Calculated properties

TPSS run on Ag2In3Sn (Fmm2) (remark: doubtful: it includes the strain energy of another functional's geometry) finished: energy of mixing ΔE_mix (reference states: AgIn2 and AgSn2, both in space group I4/mcm) = -13.63 meV atom⁻¹